monoclinic HfO2, Re substituting for Hf, total magnetic moment 1 μB for q = -4 and 0 μB for q = -5 | r²SCAN (remark: an unsure charge correction; the host also self-traps holes; such values missed their lab check) | emission linewidth at 0 K for hole capture by the -5 charge state 0.45 eV
the aqueous conversion of [MoO3(C2H5O2)]⁻ (trigonal bipyramidal, singlet, ligand bound by 1 alcohol O and 1 alcohol OH, protonated at coordinated alcohol O) to [MoO2(C2H4O2)(OH)(H2O)]⁻ (octahedral, singlet, ligand bound by 2 alcohol O), balanced by liquid water; ligand, in any protonation state: ethylene glycol | ωB97M-V/SMD//B3LYP-D4 with 12 explicit outer waters and a learned potential's vibrations (remark: not checked against measurements; unsure by about 10 kJ/mol) | Gibbs energy change under standard-state conditions at 25 °C 11.0 kJ/mol
freestanding (110) film of cubic-phase CeO2 (fluorite, space group Fm-3m) with a thickness of 8 cation layers, clean film held at -2% biaxial lattice strain | r2SCAN on r2SCAN+rVV10 geometries (remark: not checked against measurements) | surface energy per unit area (mean of both faces, relative to the equally strained crystal) 1.2 J/m² | energy relative to the bulk cubic (fluorite, Fm-3m) phase without strain 413.2 meV per cation | energy of the equally strained crystal that it was cut from relative to the bulk cubic (fluorite, Fm-3m) phase without strain 37.7 meV per cation | magnitude of the vacuum-level step across the film 0.00 eV
Al3Ir in P6_3/mmc, hexagonal, structure optimized with r2SCAN | LAK | (ρ₀λ)_a, constant mean free path 34.6 ×10⁻¹⁶ Ω m² | ρ₀λ product along c (constant mean free path approximation) 19.7 ×10⁻¹⁶ Ω m² | product of bulk resistivity and electron mean free path ρ_0λ (constant λ, conductivity averaged over directions) 27.6 ×10⁻¹⁶ Ω m²
reduced-density amorphous InGaZnO4 (ρ = 5.53 g cm⁻³), O atom (bonded to 3 In and 1 Zn; 2.69 Å from the defect) at an O vacancy holding two H (charge 0; as two H on metals; the missing O was bonded to 3 In and 1 Ga; nearest metals Ga at 1.9 Å, In at 2.3 Å, In at 2.4 Å, In at 2.8 Å and In at 3.6 Å) | HSE06 on r2SCAN geometries (remark: such values missed their lab check; a learned potential made the glass; includes a lasting rearrangement of the glass) | ¹⁷O C_Q 3.51 MHz
an isolated pair of neutral Cu and In atoms, lowest electronic state found, head-on collision, by centre-of-mass energy | scalar-relativistic MP2 (remark: not checked against measurements) | minimum internuclear distance at a collision energy of 1 eV 1.864 angstrom | minimum internuclear distance at a collision energy of 3 eV 1.765 angstrom | minimum internuclear distance at a collision energy of 10 eV 1.580 angstrom | minimum internuclear distance at a collision energy of 30 eV 1.359 angstrom | minimum internuclear distance at a collision energy of 300 eV 0.862 angstrom
the gas-phase dissociative ionization e⁻ + SiCl2(OMe2) → SiCl2 + Me2O⁺ + 2 e⁻ | CCSD(T)//ωB97X-D3(BJ) (remark: not checked against measurements) | 0 K thermochemical limit for the reaction 10.58 eV
Ru adatom (single) on Ru(0001), top layer Ru_3Ir in composition | RPBE (remark: not checked against measurements; functionals disagree on its spin; the added element's arrangement is assumed) | lowest hopping diffusion barrier 0.498 eV
SiO2(101) (α-cristobalite, 4.9 single silanols/nm²), band of the bend of OH bonded to Si (mixed with the motion of the slab's own bonds; Si-O stretch of OH bonded to Si; 2 modes per cell) at the reacting site before the step O-H* + GaMe3 → O-GaMe2* + CH4, A_cell = 1.6 nm² | PBEsol (remark: not checked against measurements) | out-of-plane IR intensity per cell 11 km/mol
diamond cubic Si in Fd-3m, vacancy of Si next to interstitial O, net spin 1 μB at charge +1 and 0 μB at charge 0 | r²SCAN (remark: a lower electronic state was found; one charge would lose its carrier to a band; such values missed their lab check) | effective phonon energy at charge +1, +1/0 configuration coordinate 16 meV | Franck–Condon energy E_FC in final charge state 0, from the ground-state geometry of initial charge state +1 0.24 eV | mean number of phonons emitted (Huang–Rhys factor) on relaxing in charge state 0 from the charge +1 geometry 22 | effective phonon energy at charge 0, +1/0 configuration coordinate 11 meV | luminescence band width at 0 K for capture of an electron by the defect with charge +1 0.09 eV
Hf(NEt2)4 adsorbed on W(110), with half a layer of O in threefold hollows (2×1), coverage 0.59 per nm², intact | r2SCAN+rVV10 | energy cost of deforming the surface to its adsorbed geometry 0.11 eV | deformation energy of the adsorbate 0.86 eV | interaction energy (E_int) of the distorted fragments, adsorbate and surface -2.81 eV | adsorption energy contribution from nonlocal vdW correlation -1.53 eV
the gas-phase reaction Zr(SiH3)4 → Zr(SiH3)3 + SiH3 | PBE0-D3(BJ) (remark: not checked against measurements) | ΔH_diss(298 K) of the bond 220.9 kJ/mol | reaction entropy at 298 K and 1 bar 146 J/(mol K)
rearranged form of bare C54-TiSi2(001), after adsorbing 3.8 Cl per nm², reaction Cl(g) → Cl(surface), A = 1.57 nm² per surface cell | r2SCAN+rVV10 (remark: not checked against measurements; a rebuilt layer, which a real surface needn't reach) | mean reaction energy between zero coverage and this coverage -4.10 eV
SrAl2Si2 in P-3m1, r2SCAN structure | r2SCAN with spin–orbit coupling + Boltzmann transport with a constant mean free path (remark: the same calculation in r2SCAN missed its lab check; the mean Hall coefficient's sign depends on the scattering that is assumed; so anisotropic that a polycrystal's value can lie far from the mean) | n_H(295 K) from the magnitude of the mean Hall coefficient 0.180 ×10²² cm⁻³ | Hall mobility μ_H at 295 K per nanometer of mean free path 2.41 cm²/(V s)
reaction Mo((CH3)3CN)2(N(CH3)2)* → Mo((CH3)3CN)2* + N(CH3)2* on Mo(321) | optB88-vdW//rev-vdW-DF2 (remark: the same calculation in rev-vdW-DF2 missed its lab check) | activation barrier relative to the adsorbed reactant 0.61 eV
Ga-doped wurtzite Al0.67Sc0.33N with Ga on 16.7% of cation sites, Al24Sc16Ga8N48 SQS (one configuration), (0001) film strained biaxially by +3%, homogeneous +P to -P or reverse switching through the layered hexagonal structure | LDA | c-axis spontaneous polarization, half the polarization change on switching 86.6 μC cm⁻²
ZnMe2 adsorbed on bare RuAl(110), coverage 1.00 per nm², reacted: split into ZnCH3 (on Ru) and CH3 (on Al and Ru), 1 Zn-C bond opened | rev-vdW-DF2 (remark: the same calculation in r2SCAN+rVV10 missed its lab check; other products may be lower) | reaction energy for chemisorption from the gas, with reaction at the surface (negative = exothermic) -1.95 eV
single F atom inserted into amorphous MoN, mean of the supercells, without zero-point correction | PBEsol on rescaled r2SCAN geometries (remark: not checked against measurements; a most stable site has a host atom moved to another place, and a lower one may have been missed; a learned potential made the glass) | energy change per atom on dissolving from F2 gas into the most stable site -3.10 eV
gas-phase reaction Nb(OEt)5 + SiH4 → NbH(OEt)4 + SiH3(OEt) | ωB97M-V//PBE0-D3(BJ) (remark: not checked against measurements; the saddle lies below the separated products; a lower saddle may have been missed) | enthalpy of activation at 298 K (one step, relative to separated reactants) 24.6 kJ/mol | ΔG^‡ at 298 K, 1 bar for one step, referenced to isolated reactants 75 kJ/mol | ΔG^‡ at 500 K, 1 bar for one step, referenced to isolated reactants 108 kJ/mol | ΔG^‡ at 700 K, 1 bar for one step, referenced to isolated reactants 142 kJ/mol
MnCl2(10-14) facet, reaction Mn(CO)* + CO(g) → Mn(CO)2* at a top Mn atom (originally bonded to 5 Cl), A = 1.58 nm² per surface cell | RPBE//r2SCAN+rVV10 (remark: not checked against measurements; a state may be metastable) | reaction energy of ligand uptake 0.57 eV
Pt(111) with 8.4 F per nm² on its terrace, etch step *PtF4 + *F → PtF5(g) (the Pt is an adatom, and takes F from the terrace), 1.07 nm² cell | RPBE//r2SCAN+rVV10 (remark: not checked against measurements; its electronic state is in doubt) | ΔE_r for forming the adsorbed products, before they desorb -0.08 eV | E(adsorbed product, lowest form found) − E(reactant state) -0.19 eV
In-doped wurtzite AlN with In on 8.33% of cation sites, (0001) film, -1% biaxial strain, one Al44In4N48 SQS | r2SCAN+rVV10 (remark: this method missed its lab check) | high-frequency relative permittivity ε_∞ perpendicular to c 4.35 | optical dielectric constant along the c-axis 4.57
Si3Ge (P-4m2) with In on 4.17% of the Si sites (1.5×10²¹ cm⁻³), ordered alloy, periodic array of neutral dopants, site beside 2 Si and 2 Ge, at the undoped r2SCAN lattice, site symmetry mm2, no spin-orbit coupling | LAK on r2SCAN geometries (remark: not checked against measurements; another form is close in energy, and other methods may prefer it) | dopant-induced energy shift of the lowest-lying state split from the valence-band edge -0.786 eV | spectral weight of the lowest sublevel of the split valence band edge 8 % | doping-induced shift of the second-lowest sublevel of the split valence band edge 0.279 eV | weight of the second-lowest split VBM level in the spectral function 42 % | shift on doping of the third-lowest level into which the valence band edge splits 0.356 eV | spectral weight of the third-lowest level into which the valence band edge splits 40 %
gas-phase reaction Hf(CH3CH(CH3)O)4 + SiH3OH → Hf(CH3CH(CH3)O)3(OSiH3) + CH3CH(CH3)OH, second reactant: a molecular model of a lone silanol, in its smallest model; surface modeled: silica | ωB97M-V//ωB97X-D3(BJ) (remark: not checked against measurements) | molar reaction enthalpy Δ_rH at T = 298 K -23.9 kJ/mol | ΔG of reaction at 100 °C and 1 bar -29.0 kJ/mol | ΔG of reaction at 200 °C and 1 bar -30.5 kJ/mol | ΔG of reaction at 300 °C and 1 bar -31.9 kJ/mol | ΔG of reaction at 400 °C and 1 bar -33.3 kJ/mol
AlH2I(ads) → AlH2(ads) + I(ads) on NiAl(110) with mixed Al/Ni termination | RPBE//rev-vdW-DF2 | activation barrier relative to the adsorbed reactant 0.23 eV | transition-state energy relative to the gas-phase reactant -1.24 eV
D019 Al3Y in P63/mmc, r2SCAN structure | PBEsol + Boltzmann transport with a constant mean free path (remark: not checked against measurements) | three-axis-averaged transverse orbital Δρ/ρ(0) at Bℓ = 100 T nm (ℓ the mean free path) 2.6 % | three-axis-averaged transverse orbital Δρ/ρ(0) at Bℓ = 1000 T nm (ℓ the mean free path) 59 % | orbital contribution to the longitudinal magnetoresistance at Bλ = 100 T nm, averaged over x, y and z 1.4 % | orbital contribution to the longitudinal magnetoresistance at Bλ = 1000 T nm, averaged over x, y and z 31 %
2H-AlN, Ca substituting for Al, direction-averaged, defect charge -1, carrier-phonon scattering not included | HSE06 (partly with r2SCAN force constants) + T-matrix and Boltzmann transport (remark: the same calculation in r2SCAN missed its lab check on dopants that give free carriers; the defect's scattering is probably a little low) | phononic thermal conductivity at 300 K with 1 × 10¹⁷ defects per cubic centimeter 339 W m⁻¹ K⁻¹ | κ_lat(300 K) at a defect concentration of 1×10¹⁸ cm⁻³ 331 W m⁻¹ K⁻¹ | k_L (300 K, defect conc. 1e19 cm⁻³) 281 W m⁻¹ K⁻¹ | 300 K lattice thermal conductivity at a defect density of 1E20 cm-3 161 W m⁻¹ K⁻¹ | lattice thermal conductivity (LTC) with 1 × 10^21 defects/cm^3 at T = 300 K 58.7 W m⁻¹ K⁻¹
alpha-Al2O3 in R-3c, interstitial Al, charge -1, atom: Al with 3 O at 1.90 to 1.92 Å and 2 Al at 2.23 to 2.30 Å, part of the defect | r2SCAN ΔSCF (remark: such values missed their lab check, which had only other elements) | Al 2p binding energy shift with respect to the pristine bulk -4.54 eV | initial-state component of the aluminum 2p XPS chemical shift, referenced to the defect-free host -3.61 eV | ΔE_B(Al 2p) due to final-state effects (vs. the pristine host) -0.93 eV
gas-phase reaction Sn(iPrCp)2 → Sn(iPrCp) + iPrCp | a collision-limit estimate on CCSD(T)//PBE0-D3(BJ) (remark: not checked against measurements) | upper-bound log10 k(p→∞) at 200 °C, with k in s⁻¹ -9.3 | upper-bound log10 k(p→∞) at 300 °C, with k in s⁻¹ -3.9 | upper-bound log10 k(p→∞) at 400 °C, with k in s⁻¹ -0.1
amorphous Ta2O5 with 4.7 OH/nm², reaction [C2H3O2]* + MoCl5 → Cl* + [C2H3O2]MoCl4* at a full inhibitor layer of acetic acid (bound by AcOH + OH* → C2H3O2* + H2O; 3.9 per nm²), 10 Pa gas pressure, 1.27 nm² cell | transition-state theory on optB88-vdW//r2SCAN+rVV10 (remark: not checked against measurements; from a constrained structure, not a true saddle; in the adsorbed product the ligand only bridges to the surface; one patch of a glass that a learned potential made; other bonds change too; the product can fall back, so it assumes a further step that takes 1 s; the slab has a lower form; with estimated vibrations) | log₁₀ of the net reaction rate per surface site (s⁻¹) at 250 °C, side reactions ignored 1.1 | log₁₀ of the net reaction rate per surface site (s⁻¹) at 400 °C, side reactions ignored -1.6 | log₁₀ of the net reaction rate per surface site (s⁻¹) at 550 °C, side reactions ignored -3.7
low-k organosilicate glass (SiCOH) with a 1:1 CH3:Si ratio (Si22C22O33H66 supercell), reaction Si-CH3 + NH3 → Si-NH2 + CH4 of one molecule with one Si-CH3 bond, one bond chosen for a low TS, 1.84 Å long, coordination 3 O + 1 C at the attacked Si and 3 H + 1 Si at the leaving C, angles to the bond at that C 111°, 111°, 112° | PBE0-D3(BJ) on r2SCAN+rVV10 geometries (remark: barely checked against measurements; the glass is a bond-switching model; probably about 0.2 eV too low, to judge by coupled cluster on molecules) | relative TS energy ΔE_TS (w.r.t. the gas-phase reactant and guest-free glass) 1.73 eV | reaction barrier measured from the molecule's most stable state beside the bond 1.99 eV
wurtzite GaN, Ge substituting for Ga next to a missing Ga atom, charge +1, spin 3/2, about C1 symmetry, nucleus: Ga with 4 N at 1.92 to 1.97 Å, 4.77 Å from the atom with the most spin | HSE06 (remark: the ground state is unsure) | ⁶⁹Ga nuclear quadrupole coupling eQV_zz/h -13.3 MHz | η 0.34 | ∫(ρ↑ − ρ↓) dV over the atom's Voronoi cell -0.006 electrons | integrated s spin density inside the atomic PAW sphere -0.006 electrons | p-orbital spin population in the atom's PAW sphere -0.011 electrons | integrated d spin density inside the atomic PAW sphere 0.009 electrons